| Crystal | Space group | System | Method | Remark | Result |
|---|---|---|---|---|---|
| (100) Zn<sub>5</sub>Pd<sub>2</sub> surface | P4/mbm, No. 127 | d<sub>slab</sub> = 8.7 Å | PBEsol | - | WF 4.52 eV |
| Nb3Hf3GeSi2 | P-62m | - | optPBE-vdW | - | electronic DOS in a window of about ±0.4 eV centered on the Fermi energy 0.577 states/eV per atom |
| (001) dihafnium nitride surface | Pnnm, No. 58 | d<sub>slab</sub> = 6.4 Å | BEEF-vdW | - | electronic DOS in a window of about ±0.2 eV centered on the Fermi energy 0.854 states/eV per atom |
| Ir3InAl2 | P4/mmm | neutral Ir vacancy (8-fold site), 24-atom cell, from the pure elements | r²SCAN-L | doubtful: it includes the strain energy of another functional's geometry | energy of formation 1.66 eV |
| Ni<sub>4</sub>CoFe | Pmm2, No. 25 | - | PBEsol | - | theoretical bandgap energy 0.00 eV |
| Ga<sub>2</sub>MnCr<sub>3</sub> | P4mm, No. 99 | Sn incorporated on the Ga sublattice (SnGa) (next to 6 Cr, 4 Ga and 4 Mn), 1 of 8 replaced | r²SCAN+rVV10 | - | substitutional energy 1.26 eV |
| MgZr2Au3 | P4/mmm | - | PBEsol | - | enthalpy of formation -0.57 eV atom⁻¹ |
| NiTiBaAs<sub>2</sub> | I-4m2, No. 119 | neutral Ni-on-Ti antisite (NiTi), 25-atom simulation cell | r²SCAN+rVV10 | doubtful: the moment doesn't fit the electron count, so bands are partly filled on this k-mesh | total magnetization of the cell 3.037 μB; maximum local spin moment 0.644 μB |
| Sn<sub>2</sub>Pb<sub>3</sub>S<sub>3</sub>Se<sub>2</sub> | Cm, No. 8 | I incorporated on the Se sublattice (ISe) (next to 6 Pb), 1 of 6 replaced | WC | - | theoretical E<sub>gap</sub> (HOMO-LUMO) 0.000 eV |
| CsSnSe3 | P-1 | - | PET-OMAD-S (machine-learned potential) | - | cell volume per atom 34.9 Å3/atom |
| (100) TaHfN surface | P4/nmm, No. 129 | d<sub>slab</sub> = 8.2 Å | r²SCAN | - | specific surface energy 2.62 J/m² |
| H4FeO2Br2 | C2/m | - | PBEsol+DMFT | - | maximum dynamically screened moment of a d shell in the paramagnetic state 3.870 μB; maximum instantaneous local moment of a d shell 3.887 μB |
| TaHfSSe<sub>3</sub> | P3m1, No. 156 | - | LDA | - | electronic DOS in a window of about ±0.4 eV centered on the Fermi energy 0.385 states/eV per atom |
| ZnGd<sub>2</sub>O<sub>4</sub> | C2/m, No. 12 | Ag incorporated on the Zn sublattice (AgZn), 1 of 4 replaced | r²SCAN | - | total magnetization of the cell 57 μB; maximum local spin moment 6.918 μB |
| Sc5In3C4S4 | Cm | - | PET-OMat-S (machine-learned potential) | - | arithmetic mean of the Voigt and Reuss shear moduli 68.37 GPa; Hill-averaged Young's modulus 171.1 GPa; maximum zone-centre vibrational frequency of the computational cell 579.5 1/cm; alloy formation enthalpy from the R-3m parent compounds Sc<sub>2</sub>CS and In<sub>2</sub>CS 21.24 meV/atom; polycrystalline Poisson's ratio ν (Hill average) 0.251; polycrystalline longitudinal elastic wave velocity v<sub>l</sub> 6.530 km s⁻¹ |
| Ga<sub>6</sub>P<sub>3</sub>As<sub>2</sub>Sb | Cm, No. 8 | Ge incorporated on the As sublattice (GeAs) (site 2 of 2), 1 of 6 replaced | r²SCAN | - | theoretical largest spacing between adjacent energy levels near the Fermi level 0.566 eV; theoretical E<sub>gap</sub> (HOMO-LUMO) 0.000 eV |
| PtCoSe<sub>4</sub> | - | Al incorporated on the Co sublattice (AlCo) in a sheet, 1 of 6 replaced | HSE06 | - | substitutional energy -1.20 eV |
| LuInI6 | C2 | - | PET-MAD-S 1.6+D3(BJ) (machine-learned potential) | - | cell volume per atom 39.8 Å3/atom |
| WPt6Cu | P4/mmm | Au substituting for Cu, 1 in 4 | r²SCAN | - | substitutional energy 0.67 eV |
| Y2ZnSn | P-1 | In substituting for Sn, 1 in 8 | PBEsol | - | electronic DOS in a window of about ±0.4 eV centered on the Fermi energy 0.967 states/eV per atom |
| MgSr<sub>8</sub>Ba<sub>2</sub> | C2/m, No. 12 | - | PBEsol | - | cell volume per atom 49.5 Å3/atom |
| (100) Ir<sub>5</sub>Ru<sub>4</sub>V<sub>4</sub> surface | I4/m, No. 87 | d<sub>slab</sub> = 4.8 Å | PBEsol | - | ⟨d<sub>NN</sub>⟩ 2.440 Å; slab thickness between the outermost nuclei 4.560 Å; smallest interatomic separation 2.381 Å |
| Li2TiTeO6 | R3 | - | MACE-MPA-0 (machine-learned potential) | - | incompressibility 73 GPa |
| Sn<sub>3</sub>Se<sub>2</sub>S<sub>4</sub> | P-1, No. 2 | nanosheet, 1-layer-thick film | r²SCAN+D3(BJ) | - | electron affinity (EA) 5.14 eV |
| AlGa<sub>5</sub>As<sub>5</sub>Sb | Pm, No. 6 | Pb incorporated on the Al sublattice (PbAl), 1 of 4 replaced | HSE06 | - | theoretical largest spacing between adjacent energy levels near the Fermi level 0.499 eV; theoretical E<sub>gap</sub> (HOMO-LUMO) 0.000 eV |
| pyrite-type palladium pernitride | - | Lu incorporated on the Pd sublattice (LuPd), 1 of 8 replaced | SCAN | doubtful: it includes the strain energy of another functional's geometry | substitutional energy -3.52 eV |
| Al<sub>5</sub>RhIr<sub>4</sub> | P4/mmm, No. 123 | - | rMS-RPBEl | - | theoretical bandgap energy 0.00 eV |
| GaSr<sub>3</sub>O | Pm-3m, No. 221 | neutral N in an interstitial position (N<sub>i</sub>), 40-atom host supercell, chemical potentials taken from the elemental phases | MACE-MPA-0 (machine-learned potential) | doubtful: the cells may differ in a second way, such as a distortion that only some of them made, so their differences needn't come from the stated change | energy of formation -1.06 eV |
| BaMg2MnSe4 | P21/m | neutral Mn vacancy, 32-atom cell | r²SCAN | doubtful: the moment doesn't fit the electron count, so bands are partly filled on this k-mesh | total magnetization of the cell 4.255 μB; maximum local spin moment 4.025 μB |
| MoW<sub>3</sub>Se<sub>4</sub>Te<sub>4</sub> | P-6m2, No. 187 | neutral Se-on-Mo antisite (SeMo), 48-atom simulation cell | mBEEF | doubtful: the moment doesn't fit the electron count, so bands are partly filled on this k-mesh | theoretical E<sub>gap</sub> (HOMO-LUMO) 0.000 eV |
| PuOI | P4/nmm, No. 129 | - | PBEsol | - | magnetic moment 1.67 μB per atom |
| (11-20) PdLaAs surface | P6<sub>3</sub>/mmc, No. 194 | d<sub>slab</sub> = 6.5 Å | HSE06 | doubtful: this k-mesh is coarse for a metal | valence band maximum below the vacuum level 3.81 eV |